Simulation summary

orthorhombic Ca₃In₄Mg₄ [Immm, No. 71]
functional: DFT-r2SCAN
mean net atomic charge of Ca from Bader analysis: 1.36 e
mean net atomic charge of Mg from Bader analysis: 1.31 e
mean net atomic charge of In from Bader analysis: -2.33 e

monoclinic AlCa₂O₆Ru [C2/m, No. 12]
functional: DFT-r2SCAN
mean net atomic charge of Ca from Bader analysis: 1.61 e
mean net atomic charge of Al from Bader analysis: 2.60 e
mean net atomic charge of Ru from Bader analysis: 2.13 e
mean net atomic charge of O from Bader analysis: -1.32 e

trigonal I₆PaZr [P3̄1m, No. 162]
functional: r²SCAN+rVV10
mean net atomic charge of Pa from Bader analysis: 1.83 e
mean net atomic charge of Zr from Bader analysis: 1.58 e
mean net atomic charge of I from Bader analysis: -0.57 e

triclinic C₁₀H₈FeN₄O₂ [P1̄, No. 2]
functional: r²SCAN+rVV10
mean net atomic charge of Fe from Bader analysis: 1.13 e
mean net atomic charge of C from Bader analysis: 0.20 e
mean net atomic charge of O from Bader analysis: -0.52 e
mean net atomic charge of N from Bader analysis: -0.71 e
mean net atomic charge of H from Bader analysis: 0.09 e